| Compound | Space group | Theory | Result |
|---|---|---|---|
| AgGa4Sc5 | P4/mmm | r2SCAN meta-GGA | mean Bader charge on scandium atoms 1.41 e; mean Bader charge on silver atoms -1.42 e; mean Bader charge on gallium atoms -1.41 e |
| CaPd3Rh4O12 | Im-3 | r2SCAN meta-GGA | ⟨V_Bader⟩(Ca) 11.2 Å³; ⟨V_Bader⟩(Pd) 13.4 Å³; ⟨V_Bader⟩(Rh) 10.8 Å³; ⟨V_Bader⟩(O) 9.8 Å³ |
| Sc3ZrAg2 | P4/mmm | r2SCAN meta-GGA | interband contribution to ε2 at 0.5 eV 63; interband contribution to ε2 at 0.75 eV 36; interband contribution to ε2 at 1 eV 32; interband contribution to ε2 at 1.25 eV 31; interband contribution to ε2 at 1.5 eV 17; interband contribution to ε2 at 2 eV 12 |
| Pd2Si | P4/nmm | r2SCAN meta-GGA | interband contribution to ε2 at 0.5 eV 34; interband contribution to ε2 at 0.75 eV 37; interband contribution to ε2 at 1 eV 29; interband contribution to ε2 at 1.25 eV 29; interband contribution to ε2 at 1.5 eV 31; interband contribution to ε2 at 2 eV 25 |
| Na3Fe2O6 | C2 | r²SCAN+U | first-neighbor distance r(Fe–O) 1.84 Å; first-neighbor distance r(Na–O) 2.22 Å |
| CoFNa2O4P | Pbcn | r²SCAN+U | mean Bader charge on sodium atoms 0.89 e; mean Bader charge on cobalt atoms 1.48 e; mean Bader charge on phosphorus atoms 3.87 e; mean Bader charge on oxygen atoms -1.58 e; mean Bader charge on fluorine atoms -0.83 e |
| Rh5WZn4 | P4/mmm | r2SCAN meta-GGA | optical dielectric constant (real part, 633 nm) -4.2; ε2 at 633 nm 18 |
| Cr3Ga2Mo3 | Pmm2 | r2SCAN meta-GGA | ΔEf -0.01 eV per atom |
| Y2Ni3P | Fmmm | r2SCAN meta-GGA | interband contribution to ε2 at 3 eV 8.5; interband contribution to ε2 at 5 eV 6.7 |
| H3K2Rb | Immm | r2SCAN meta-GGA | distance to the convex hull 5 meV/atom; cohesive energy (E_coh) 1.85 eV per atom; calculated density 1.91 g cm⁻³ |
| BaGa9Rh2 | P6/mmm | r2SCAN meta-GGA | N_5d(EF) of Ba in states/(eV·Ba atom) 0.18; N_4d(EF) of Rh in states/(eV·Rh atom) 0.13; N_4s(EF) of Ga in states/(eV·Ga atom) 0.021; N_4p(EF) of Ga in states/(eV·Ga atom) 0.12 |
| Na4O8Rh3Sc | R-3m | r2SCAN meta-GGA | distance to the convex hull 10 meV/atom; cohesive energy (E_coh) 4.74 eV per atom; calculated density 5.46 g cm⁻³ |
| BTa4Te5 | C2/m | r2SCAN meta-GGA | Drude plasma frequency 2.38 eV; rms band velocity at the Fermi level 4.32 ×10⁵ m/s; λ × ρ0 40.1 ×10⁻¹⁶ Ω m²; minimum plasma frequency 1.19 eV; maximum plasma frequency 3.75 eV; figure of merit ρλ along the optimal transport axis 17.8 ×10⁻¹⁶ Ω m² |
| GaNi3Zn2 | P4/mmm | r2SCAN meta-GGA | g(EF) 0.44 per eV per atom |
| Sr2CaSnTe4 | P2/m | r²SCAN+rVV10 | first-neighbor distance r(Ca–Te) 3.20 Å; first-neighbor distance r(Sn–Te) 3.21 Å; first-neighbor distance r(Sr–Te) 3.31 Å |
| HfZn16 | Cmcm | r2SCAN meta-GGA | bulk resistivity times mean free path along the axis where the product is largest 29.5 ×10⁻¹⁶ Ω m² |